the cesium potassium indium hydride Cs2KInH4 [Cm] was studied in GGA-PBEsol, where its hole mass (harmonic mean over directions) equals 0.408 m_e.
Within SG4, WGa8 [I4/mmm] is found to have an energy of formation of 0.09 eV per atom.